## Zr2TaC3 (P-3m1)
DFT (r2SCAN) results
density ρ: 8.96 g/cm³
energy relative to competing phases: 7 meV/atom
cohesion energy: 7.96 eV atom⁻¹
density of states at the Fermi level: 0.23 per eV per atom

## Mg2ThS4 (Pnma)
DFT (r2SCAN) results
density ρ: 4.71 g/cm³
energy relative to competing phases: 70 meV/atom
cohesion energy: 4.91 eV atom⁻¹

## Ta2WMo2O14 (C2/m)
r2SCAN+rVV10 results
density ρ: 5.84 g/cm³
energy relative to competing phases: 27 meV/atom
cohesion energy: 6.55 eV atom⁻¹

## ruthenium sesquisilicide (Ru2Si3) (P-3m1)
DFT (r2SCAN) results
density ρ: 6.81 g/cm³
energy relative to competing phases: 237 meV/atom
cohesion energy: 5.70 eV atom⁻¹
density of states at the Fermi level: 0.52 per eV per atom
lab value: Ru2Si3 (orthorhombic, Ru2Si3 type, Pbcn): density 6.95 g/cm³

## ScIrO3 (R-3)
DFT (r2SCAN) results
density ρ: 8.39 g/cm³
energy relative to competing phases: 214 meV/atom
cohesion energy: 6.08 eV atom⁻¹

## Ti2Ru2PtTe (I-4m2)
DFT (r2SCAN) results
density ρ: 9.22 g/cm³
cohesion energy: 5.61 eV atom⁻¹
density of states at the Fermi level: 0.334 per eV per atom

## U2ZrN3 (P-3m1)
DFT (r2SCAN) results
density ρ: 12.23 g/cm³
energy relative to competing phases: 3 meV/atom
cohesion energy: 6.86 eV atom⁻¹
density of states at the Fermi level: 0.48 per eV per atom

## HfSnO4 (P21/c)
DFT (r2SCAN) results
density ρ: 8.10 g/cm³
cohesion energy: 6.30 eV atom⁻¹